ScTiW2 (P4/nmm, no. 129) was studied in r²SCAN, where its V/N equals 18.3 Å³ per atom.